First-principles data

- single-layer In₂Se₃ (α-In₂Se₃ prototype), in a form with sixfold metals and the middle anion moved towards a lower metal, on the polar form's lattice: DFT-LDA (remark: not checked against measurements) energy difference ΔE with respect to the polar phase -16.89 meV per 5-atom cell
- α-In₂Se₃-structured Ga₂S₃ single layer, in a form with sixfold metals and the middle anion moved along a lattice vector, on the polar form's lattice: r2SCAN meta-GGA (remark: not checked against measurements) energy difference ΔE with respect to the polar phase 75.21 meV per 5-atom cell